First-principles data

- hexagonal Nb2CoN3 [P-62m]: r2SCAN E_f -0.90 eV per atom
- monoclinic Fe3Mg8Cu9Sb4O27 [Cm]: r2SCAN+U E_f -1.85 eV per atom
- orthorhombic Ga4O3 [P2_12_12_1]: r2SCAN E_f -1.39 eV per atom
- tetragonal HgAg5Ti [P4/nmm]: r2SCAN E_f -0.01 eV per atom
- monoclinic TiMnCaN3 [C2/m]: r2SCAN E_f -1.30 eV per atom
- orthorhombic InSi [Cccm]: r2SCAN E_f 0.03 eV per atom
- monoclinic NiV2H6 [P2_1/m]: r2SCAN E_f -0.16 eV per atom
- monoclinic Ta2BiS7 [P2_1/m]: r2SCAN+rVV10 E_f -0.80 eV per atom